Simulation summary

[r²SCAN] Y5Zn2 (space group C2/c) (remark: another defect is cheaper): energy of the cheapest swap of two unlike atoms = 1.66 eV
[r²SCAN] rhombohedral BiTlTe2 (space group No. 166): energy of the cheapest swap of two unlike atoms = 1.18 eV
[r²SCAN] rhombohedral ordered PbTe0.5S0.5 (space group No. 166): energy of the cheapest swap of two unlike atoms = 3.11 eV
[r²SCAN] cubic SnGaCo2 (space group No. 225): energy of the cheapest swap of two unlike atoms = 0.23 eV
[HSE] chalcopyrite GaAgSe2: energy of the cheapest swap of two unlike atoms = 1.57 eV
[r²SCAN] MnPt2Al4 (space group R-3m): energy of the cheapest swap of two unlike atoms = 1.31 eV
[r²SCAN+rVV10] Ba6Bi3O2 (space group I4/mmm): energy of the cheapest swap of two unlike atoms = 1.56 eV
[r²SCAN+rVV10] tetragonal Bi4AuDy2 (space group No. 115) (remark: another defect is cheaper): energy of the cheapest swap of two unlike atoms = 1.59 eV